Compound, Symmetry, System, Method, Remark, Result
elemental silicon (Si), "Fd3̄m, no. 227", "Ru_i at the 90° Shockley partial, Burgers vector 1/6⟨112⟩, line along ⟨110⟩, glide plane (111), core structure: glide set, with the single-period reconstruction, one defect per 15.4 Å of line", HSE06 on r2SCAN geometries, the same calculation in r2SCAN missed its lab check, binding energy to the dislocation in charge state 0 (positive = attractive) 1.14 eV
carborundum (SiC), "P6₃mc, no. 186", "P_C at the Si core of the vacancy-type Frank partial, 4H, 1/4[0001] Burgers vector, ⟨11-20⟩ line, (0001) fault, lowest core configuration found, one defect per 12.3 Å of dislocation line", r2SCAN, this method missed its lab check in Si, "defect–dislocation binding energy at EF = EV + 0.57 eV, positive for attraction 2.18 eV; defect–dislocation binding energy at EF = EV + 1.74 eV, positive for attraction 2.18 eV"
gallium(III) arsenide (GaAs), "F4̄3m, no. 216", "substitutional Ni on the Ga site at the Ga-core vacancy-type Frank partial, b = 1/3⟨111⟩, line direction ⟨110⟩, stacking fault on (111), lowest-energy core structure found, one defect per 16.0 Å of dislocation line", HSE06 on r2SCAN geometries, the same calculation in r2SCAN missed its lab check in Si, "dislocation binding energy with the Fermi level at the middle of the band gap, positive if attractive, defect charge -1 in the bulk and 0 at the dislocation core 0.57 eV; binding energy to the dislocation in charge state 0 (positive = attractive) 1.14 eV; binding energy to the dislocation in charge state -1 (positive = attractive) 0.43 eV"
InP, F-43m, "S on P's site at the P core of the 30° Shockley partial, Burgers vector 1/6⟨112⟩, line along ⟨110⟩, glide plane (111), core structure: glide set, with its core atoms paired along the line, one defect per 16.7 Å of line", r2SCAN, "this method missed its lab check in Si; includes the potential of a charged line, which depends on the cell", "defect–dislocation binding energy at EF = EV + 0.49 eV, positive for attraction 0.11 eV; defect–dislocation binding energy at EF = EV + 0.99 eV, positive for attraction 1.11 eV"